First-principles data

Within r²SCAN+rVV10 shifted to the HSE06 gap, C10H17Cl4N3V in P-1 is found to have a threshold energy for direct absorption of 1 per micrometer of 4.44 eV, a theoretical optical absorption onset relative to E_g of 0.91 eV, a threshold energy for direct absorption of 10 per micrometer of 4.48 eV, a direct absorption coefficient at 589 nm of 0.00 per μm and an ideal solar cell efficiency for a 0.5 μm thick absorber with direct absorption only of 0.0 %.
CrNi5Rh2 in I4/mmm was studied in r2SCAN, where its d_NN(Cr–Ni) equals 2.50 Å, its shortest Ni–Ni distance equals 2.50 Å and its d_NN(Ni–Rh) equals 2.56 Å.